orthorhombic strontium stannate (SrSnO3) (Cmcm) was studied in DFT-PBE, where its static permittivity equals 13.3. When SrSnO3 (Pnma) is measured, the static permittivity is 12 (ceramic).
Within DFT-PBE, hexagonal AgF3Li2 (P63/mcm) is found to have a static permittivity of 15.5.
SiPBr (Ima2) was studied in PBE+D3(BJ) (remark: doubtful), where its static permittivity equals 19.0.
zircon-type scandium orthophosphate (I41/amd) (+2% (001) biaxial strain) was studied in DFT-PBE, where its static permittivity equals 12.7.
Within DFT-PBEsol, In3Br2I (P-6m2) (remark: doubtful) is found to have a static permittivity of 29.4.
cubic zinc telluride (ZnTe) (F-43m) was studied in DFT-PBE (remark: doubtful), where its static permittivity equals 12.1. In experiments on it, the static permittivity is 10.4 (cubic, 300 K).
Within DFT-PBEsol, α-sodium azide (under 4.5 GPa pressure) is found to have a static permittivity of 4.4. In the lab, NaN3 (R-3m) at ambient pressure shows a static permittivity of 6.4.
Cs2ZrI6 (Fm-3m) (-1.6% biaxial strain in the (001) plane) was studied in DFT-PBEsol, where its static permittivity equals 10.0.
Within PBE+D3(BJ), c-boron phosphide ([111] axis strained by -1.5%, remaining dimensions unchanged) is found to have a static permittivity of 9.3. Measurements on unstrained BP (zincblende, F-43m) find a static permittivity of 11 (300 K).
Within DFT-PBEsol, tetragonal AsBaCdF (P4/nmm) (remark: doubtful) is found to have a static permittivity of 19.3.
Within DFT-PBE, orthorhombic disilicon dinitride oxide (Si2N2O) (Cmc21) (under uniaxial strain of -1% in the [001] direction) is found to have a static permittivity of 6.2. In experiments on Si2N2O (Cmc21), the static permittivity is 6.1 (ceramic, sintered with lithium oxide additive).
beta-silicon nitride (under 7.5 GPa pressure) was studied in DFT-PBEsol, where its static permittivity equals 8.2. In experiments on Si3N4 (P63/m) at ambient pressure, the static permittivity is 7.9 (ceramic, hot-pressed, at 10 GHz).